Calculated properties

Task: estimate the PBEsol result for MoAg (Cmmm).
Answer: V/N 15.7 Å³ per atom